First-principles data

## Sc3CuPt (space group P2/m), (1+1) SL
PET-MAD-S 1.6 (machine-learned potential) results
VRH shear modulus G: 33.77 GPa
polycrystalline Young's modulus (Hill): 89.82 GPa
ν (Hill average): 0.330
polycrystalline P-wave velocity: 4.510 km/s
v_t (polycrystal): 2.272 km/s
Θ_D (elastic): 279.5 K

## HfTiW4N2 (space group P21/m), 2 + 2 superlattice
MACE-MPA-0 (machine-learned potential) results
ΔE_f: -0.76 eV atom⁻¹